{"formula": "Rh6IrPt5", "sg": "Immm", "xc": "DFT-r2SCAN", "colour CIELAB (L*)": 91, "colour CIELAB (a*)": 0.00, "colour CIELAB (b*)": 2, "colour CIELAB (C*)": 2}
{"formula": "Sr₄SiP₄", "sg": "P4₂/nmc, no. 137", "xc": "r2SCAN+rVV10 shifted to the HSE06 gap", "computed onset above band gap [eV]": 0.49, "onset of direct absorption at 10 per μm [eV]": 2.17, "direct absorption at 589 nm [per μm]": 7.1, "efficiency of an ideal solar cell 0.5 μm thick by direct absorption [%]": 20.1}
{"formula": "CdCu₅Br₁₂", "sg": "C2/m, no. 12", "xc": "r2SCAN+U+rVV10", "electrons per atom (filled shells, Cu 3d)": 9.5, "band centre from the valence band top (filled shells, Cu 3d) [eV]": -3.37, "electrons per atom (filled shells, Cd 4d)": 10, "band centre from the valence band top (filled shells, Cd 4d) [eV]": -7.47, "electrons per atom (filled shells, Br 4p)": 5.4, "band centre from the valence band top (filled shells, Br 4p) [eV]": -2.08}
{"formula": "Sn₅PdAs₄", "sg": "I4/mmm, no. 139", "xc": "DFT-r2SCAN", "formation energy [eV per atom]": -0.07}